DFT-PBE predicts that the Co$_2$HfSi$_2$(100) surface [I4/mmm, no. 139] (5.5 Å thick film) has an E$_{surf}$ of 2.6 J m-2.
DFT (LDA) gives the ordered InSb$_{0.5}$As$_{0.5}$(010) surface [Cm, no. 8] (13.4 Å thick film) (remark: doubtful: it includes the strain energy of another functional's geometry) an E$_{surf}$ of 0.6 J m-2.